First-principles data

We ran transition-state theory on rev-vdW-DF2 on a single Au adatom on single-layer WS2 with its in-plane lattice constant expanded by 3% in both directions (remark: the same calculation in r2SCAN+rVV10 missed its lab check on barriers; the prefactor is assumed, and may be tenfold off; only a scale, as the barrier is under 3 kT) and found that its per-path rate constant for hopping in the lowest-barrier direction at 25 °C is 5.3e+11 s⁻¹, its per-path rate constant for hopping in the lowest-barrier direction at 100 °C is 1.1e+12 s⁻¹, its per-path rate constant for hopping in the lowest-barrier direction at 250 °C is 2.7e+12 s⁻¹ and its per-path rate constant for hopping in the lowest-barrier direction at 400 °C is 4.7e+12 s⁻¹.

When a substitutional Co impurity at the La site in A-type lanthanum oxide (total spin moment of 4 μB in the 0 charge state and 3 μB in the -1 charge state) is calculated with HISS (remark: the host also self-traps holes; from an extrapolated curve; such barriers missed their lab check, and real ones can be far lower), the classical h⁺ capture barrier (CCD curve crossing, q_initial = -1) is 0.15 eV.

When the oxidative addition reaction MoCl4 + H2S → MoH(SH)Cl4 in the gas phase is calculated with ωB97X-D3(BJ) (remark: a species has a lower, rearranged form; the bond is only partly broken in the product), the ΔS_r(T = 298 K, P = 1 bar) is -151.6 J/(mol K) and the reaction zero-point energy change ΔE_ZPE is 9.4 kJ/mol.

When Tc on In's site in bixbyite In2O3 (Ia-3) (charge +3, spin 1/2, on the In site with 6 O at a mean 2.19 Å, about C2 symmetry, nucleus: In with 6 O at 2.10 to 2.34 Å, 3.4 Å from the atom with the most spin, mean of 2 alike) is calculated with DD-PBE0 on HSE06 geometries, the NQCC of ¹¹⁵In is 146 MHz and the atomic spin population (Voronoi partitioning) is 0.008 electrons.

We ran r2SCAN on HSE06 geometries on Al on Hf's site next to N on O's site in HfZrO4 (Pc) (polar orthorhombic phase, Hf and Zr in alternate (001) planes, charge -1, spin 1/2, on the O site with 2 Hf and 1 Zr at a mean 2.11 Å, about C1 symmetry, nucleus: Zr with 6 O at 2.01 to 2.34 Å and 1 N at 2.25 Å, 2.25 Å from the atom with the most spin) (remark: this charge is never the stable one; the isotropic part is numerically unsure by about 3 MHz; the isotropic part lacks core polarization; in a test radical the isotropic part was over 25% off the all-electron value) and found that its isotropic ⁹¹Zr HFCC is 9.41 MHz.

We ran LAK with a full core hole on r2SCAN geometries on an O atom (neighbours Zn at 1.94 Å (which has 3 O), Zn at 1.98 Å (4 O), Zn at 2.05 Å (4 O), Zn at 2.25 Å (3 O); 2.91 Å from the defect) at an O vacancy (charge 0; the missing O was bonded to 1 In and 3 Zn; nearest metals Zn at 1.5 Å, Zn at 2.0 Å, Zn at 2.4 Å, In at 2.5 Å and Zn at 3.1 Å) in amorphous In-Zn oxide (In:Zn = 1:5) (1 eV broadening, energy scale calibrated to ZnO's measured peak) (remark: such values missed their lab check; a learned potential made the glass) and found that its O K-edge absorption threshold (taken at a cross-section of 0.25 Mb) is 531.34 eV, its centre of gravity of the oxygen K-edge X-ray absorption spectrum over 528–548 eV is 538.16 eV, its energy position of peak 1 of 2 in the O K-edge X-ray absorption near-edge structure is 534.6 eV and its energy of the 2nd of 2 maxima in the oxygen K-edge X-ray absorption spectrum is 537.8 eV.

When substitutional hafnium on an niobium site in a-Ni60Nb40 (site-averaged) is calculated with PBEsol on r2SCAN geometries (remark: not checked against measurements; a learned potential made the glass; only 2 sites gave a value; sites were chosen for an easy hop of the host's atom), the binding energy to a neighboring Nb vacancy (positive = attractive) is 0.13 eV and the vacancy-mediated migration barrier into an adjacent Nb vacancy is 0.53 eV.

When F on O's site next to N on O's site in rhombohedral LaAlO3 (R-3c) (in its lowest form at each charge) is calculated with HSE (remark: rough, as the host's stress is far from linear; not checked against measurements), the defect relaxation volume for q = 0 is 3.3 Å3, the rate of change of formation energy with (001) in-plane biaxial tensile strain at charge 0 is -55 meV/%, the strain sensitivity of the defect formation energy under [100] uniaxial tensile stress, signed minimum over orientations (q = 0) is -47 meV/% and the strain sensitivity of the defect formation energy under [100] uniaxial tensile stress, signed maximum over orientations (q = 0) is 43 meV/%.

We ran optB86b-vdW on r2SCAN geometries on the vanadium interstitial in cubic cobalt disilicide (Fm-3m, No. 225) (remark: not checked against measurements) and found that its V defect formation energy (reference: elemental bulk V) is -0.79 eV.

We ran r²SCAN on SnS-type SnGeS2 monolayer, GeS side up and SnS side down (in a form that is relaxed from a start with the two planes slid opposite ways, and the metals close together between the chalcogens, on the polar form's lattice) (remark: not checked against measurements) and found that its energy difference ΔE relative to the polar phase is 122.88 meV per 4-atom cell.

We ran r2SCAN on r2SCAN+rVV10 geometries on an unsupported 8-cation-layer (011) slab cleaved from ferroelectric o-ZrO2 (Pca21) (P ∥ c, 3 H2O(ads) per face and 1 H⁺ transferred (+ face → − face) per 38 Å² cell) (remark: not checked against measurements) and found that its formation energy relative to monoclinic P21/c bulk and gas-phase H2O at 0 K is -0.4 meV per cation.

We ran optB86b-vdW on r2SCAN geometries on interstitial Pt in IrSi (Pnma) (remark: not checked against measurements; it pushes an atom of Ir off its site) and found that its Pt defect formation energy (reference: elemental bulk Pt) is 1.60 eV.

When an O atom (bonded to 3 In and 1 Ga; 2.36 Å from the defect) at an O vacancy (charge +2; the missing O was bonded to 1 In and 2 Ga; nearest metals Ga at 2.2 Å, Ga at 2.3 Å, In at 2.5 Å, Ga at 2.8 Å and Ga at 3.6 Å) in amorphous In-Ga-O with In:Ga = 1:1 is calculated with r²SCAN (remark: not checked against measurements; a learned potential made the glass; without the cell's charged background, about 0.2 eV higher per unit of positive charge; with the core hole its sign may differ), the initial-state O 1s core-level binding energy shift relative to the O average in the defect-free film is 0.82 eV and the initial-state O 1s core-level binding energy shift relative to the same atom in the defect-free structure is 0.64 eV.

We ran r²SCAN on an O atom (bonded to 2 In, 1 Ga and 1 Zn; to 1 In, 1 Ga and 2 Zn without the defect; 3.52 Å from the defect) at interstitial H (charge -1; as a hydroxyl; nearest metals Ga at 2.4 Å, In at 2.8 Å, Zn at 2.9 Å, Zn at 3.0 Å and Ga at 3.6 Å) in amorphous 3:2:1 indium-gallium-zinc oxide (remark: such values missed their lab check; a learned potential made the glass; it may ionize in a larger cell; metals trap two of the electrons, and in HSE06 such forms are almost never as stable as charge +1; includes a lasting rearrangement of the glass) and found that its ¹⁷O quadrupole coupling C_Q (eQV_zz/h) is 1.03 MHz and its asymmetry η_Q of the quadrupole coupling tensor is 0.89.

We ran HSE06 on r2SCAN geometries on an O atom (bonded to 3 In; 3.78 Å from the defect) at interstitial H (charge -1; as H on metal; nearest metals In at 1.8 Å, In at 2.3 Å, In at 2.7 Å, In at 3.0 Å and Ga at 3.2 Å) in amorphous In-Ga-Zn oxide (In:Ga:Zn = 3:1:1) (remark: such values missed their lab check; a learned potential made the glass; usually not the lowest form at this charge) and found that its ¹⁷O quadrupole coupling C_Q (eQV_zz/h) is 5.88 MHz.

When NH2 adsorbed on β-Si3N4(10-10) with 4.5 NH2 and 4.5 NH per nm² (0.76 intact molecules per nm²) is calculated with RPBE-D3//r2SCAN+rVV10 (remark: not checked against measurements), the binding energy to the surface (negative if bound) is -0.38 eV.